| Compound | Space group | System | Method | Remark | Result |
|---|---|---|---|---|---|
| reaction Ru(dmbd)(CO)3* → Ru(CH3C(CH2)C(CH2)CH2)(CO)3* + H* on Ru(10-15) | - | dmbd: 2,3-dimethylbutadiene | RPBE//rev-vdW-DF2 | this method puts whole depositions too far uphill | reaction energy (each species adsorbed separately) -0.30 eV |
| bixbyite In2O3 | Ia-3 | Ge on In's site next to interstitial F, charge 0, on the In site with 6 O at 2.18 Å, atom: F with 4 In at 2.17 to 2.68 Å and 6 O at 2.43 to 2.71 Å, part of the defect | DFT-r2SCAN | - | Bader charge of F (ground state) -0.80 e |
| C* on N-precovered, Al/Sc-terminated Al$_3$Sc(111) (14.6 N/nm²) | - | 1.16 nm² cell | r2SCAN+rVV10//rev-vdW-DF2 | the same calculation in rev-vdW-DF2 missed its lab check on clean surfaces; the surface itself rearranges; the layer rearranges into a higher form than its reference, and a lower one may exist; the layer has a lower arrangement that the search missed; may include a further rebuilding of the surface | formation energy (against CH4(g) and H2(g)) 0.87 eV |
| lanthanum-doped wurtzite Al$_{0.83}$Sc$_{0.17}$N (16.7% of cation sites) | - | stress-free, one quasi-random Al32Sc8La8N48 cell, uniform polarization reversal through the layered hexagonal structure | r2SCAN+rVV10 | not checked against measurements | switching barrier 216.7 meV per formula unit; energy of the reversed state relative to the start, with the dopants left in place -22.8 meV per formula unit; spontaneous polarization (half the charge switched along c) 108.7 μC/cm² |
| gas-phase dissociative ionization e⁻ + GeCl(OEt) → GeCl⁺ + OEt + 2 e⁻ | - | - | ωB97M-V//ωB97X-D3(BJ) | not checked against measurements; a structure keeps a stray imaginary mode | thermochemical threshold energy at 0 K 11.17 eV |
| sinoite (disilicon dinitride oxide) | - | O-B pair (O$_{N}$–B$_{Si}$), charge 0, atom: B with 1 O at 1.38 Å and 2 N at 1.47 to 1.50 Å, part of the defect | PBEsol ΔSCF on r2SCAN geometries | such values missed their lab check, which had only other elements | core-level B 1s binding-energy shift (relative to B on Si's site at charge -1) 1.03 eV |
| am-InGaZnO$_4$ | - | O atom (bonded to 1 In, 1 Ga and 2 Zn; 2.63 Å from the defect) at an O vacancy holding one H (charge -1; as H on metal; the missing O was bonded to 3 In and 1 Zn; nearest metals Zn at 1.5 Å, Zn at 1.7 Å, Zn at 1.8 Å, Zn at 2.4 Å and Zn at 3.2 Å) | DFT-r2SCAN | such values missed their lab check; a learned potential made the glass; metals trap two of the electrons, and in HSE06 such forms are almost never as stable as charge +1; includes a lasting rearrangement of the glass | quadrupole coupling C_Q of ¹⁷O -3.80 MHz; field-gradient asymmetry η 0.65 |
| selenium–cadmium neutral-atom pair in isolation | - | lowest electronic state found, head-on collision, by centre-of-mass energy | scalar-relativistic LDA | not checked against measurements | distance of closest approach (at 1000 eV) 0.652 Å; distance of closest approach (at 3000 eV) 0.4652 Å |